Calculated properties

transition-state theory on rev-vdW-DF2//r²SCAN+rVV10 run on amorphous HfO2 with 6.7 OH per 100 Å² of surface, reaction [C2H5S2]* + HfCl4 → Cl* + [C2H5S2]HfCl3 at a full inhibitor layer of 1,2-ethanedithiol (bound by ethanedithiol + OH* → C2H5S2* + H2O; 3.3 per nm²), A = 1.19 nm², P = 10 Pa (remark: not checked against measurements; an unconfirmed saddle; one patch of a glass that a learned potential made; the separated products may be too high; with estimated vibrations) finished: log10(net TOF / s⁻¹) at 150 °C, without competing reactions = 3.8, log10(net TOF / s⁻¹) at 250 °C, without competing reactions = 3.0, log10(net TOF / s⁻¹) at 350 °C, without competing reactions = 2.4
transition-state theory on rev-vdW-DF2//r²SCAN+rVV10 run on bare W(110), reaction [C4H9S]* + Hf(MeCp)2Me(OMe) → Me* + [C4H9S]Hf(MeCp)2(OMe) (Hf(MeCp)2Me(OMe) = methoxo(methyl)bis(methylcyclopentadienyl)hafnium) at a full inhibitor layer of butanethiol (bound by BuSH → C4H9S* + ½ H2; 6.1 per nm²), 1.48 nm² cell, gas at 10 Pa (remark: not checked against measurements; an inhibitor lifts off the surface, over an unknown barrier; from a constrained structure, not a true saddle; the final products' energy is unknown; with estimated vibrations) finished: log10(net TOF / s⁻¹) at 150 °C, without competing reactions = -105.4, log10(net TOF / s⁻¹) at 250 °C, without competing reactions = -86.3, log10(net TOF / s⁻¹) at 350 °C, without competing reactions = -73.2